First-principles data

Crystal; Case; Theory; Remark; Initial-state Bader charge of C (no core hole) [e]; Bader charge of C with the core hole (hole charge included) [e]; Extra electrons in the adsorbate's Bader volumes with the core hole relative to the ground state (overestimate of charge transfer); Initial-state ΔBE(C 1s) range across like atoms (max − min) [eV]
α-cristobalite SiO2(101) surface with 4.9 single silanol groups per nm²; "C atom (in C6H6N; bonded to H and 2 C; one of 5 alike) of the adsorbed product of the step OH* + aniline → NHPh* + H2O, coverage 0.61 × 10¹⁴ cm⁻²"; r2SCAN on r2SCAN+rVV10 geometries; the product may have lower forms; 0.03; -1.25; 0.10; 0.30